First-principles data

compound & symmetry & case & functional & result \\
\hline
NbV$_3$CN$_3$ & No. 156 & in the unit cell of NbMo$_3$CN$_3$ & DFT (PBEsol) & mean density of states in a window of roughly ±0.2 eV centred on E$_F$ 0.733 states/eV per atom \\
IrGe4 & P3121 & -4.5% biaxial strain in the (0001) plane & HSE06 hybrid DFT & V/N 16.3 Å³ per atom \\
Fe$_4$CoZn$_5$ & No. 123 & - & SevenNet-l3i5 (machine-learned potential) & E$_{form}$ -0.04 eV per atom \\
La7YO12 & Pm & +0.8% biaxial strain in the (001) plane & HSE06 hybrid DFT & V/N 15.6 Å³ per atom \\